First-principles data

compound	space group	theory	result
Mn3Nb(PO4)6	R3	r2SCAN+U	μ0M 0.055 T; P(EF) 94 %
Cs3LiPa3Se8	R-3m	r2SCAN+rVV10	μ0M 0.068 T
Bi5Cu2O12	C2/m	r2SCAN+U	μ0M 0.23 T; P(EF) -93 %
CsNiOs2O8	P-1	r2SCAN+U	μ0M 0.056 T; P(EF) 100 %
La3Zn2Al4	C2/m	r2SCAN meta-GGA	μ0M 0.039 T; P(EF) 2 %
MnPdTiSe4	Cm	r2SCAN meta-GGA	μ0M 0.30 T; P(EF) -17 %
MoCoPt6	C2/m	r2SCAN meta-GGA	μ0M 0.23 T; P(EF) 4 %
NiAlIrO6	P-31c	r2SCAN+U	μ0M 0.003 T; P(EF) -82 %
Gd2Pt	Pnma	r2SCAN meta-GGA	μ0M 2.30 T; P(EF) -15 %
Mn2Pu5S12	C2/m	r2SCAN meta-GGA	μ0M 0.80 T; P(EF) 100 %
Eu2H3I	P-3m1	r2SCAN meta-GGA	μ0M 1.47 T
BaCaMoF7	P2_1/c	r2SCAN+U	μ0M 0.23 T
NiPt2	Immm	r2SCAN meta-GGA	μ0M 0.48 T; P(EF) -52 %
CsGeVCl6	P312	r2SCAN+U+rVV10	μ0M 0.082 T
HfZrRuIr	F-43m	r2SCAN meta-GGA	μ0M 0.11 T; P(EF) 51 %
Bi2NpMoO8	C2/m	r2SCAN+U	μ0M 0.20 T